formula & case & method & remark & quadrupole coupling C_Q of ¹⁷O [MHz] \\
\hline
am-InGaZnO$_4$ & O atom (bonded to 2 In and 1 Ga; 2.60 Å from the defect) at an O vacancy (charge 0; the missing O was bonded to 3 In and 1 Zn; nearest metals In at 1.7 Å, Zn at 1.7 Å, In at 2.3 Å, In at 2.6 Å and Ga at 3.6 Å) & HSE06 on r2SCAN geometries & such values missed their lab check; a learned potential made the glass & 6.37 \\